Computed values

GAM gives Pt₂Se₈TiV (P2/m) (remark: doubtful: it includes the strain energy of another functional's geometry) a ΔE_f of -0.2 eV atom⁻¹.
DFT-r2SCAN predicts that BeCdHg₄Te₈Zn₂ (Cm) has a ΔE_f of -0.3 eV atom⁻¹.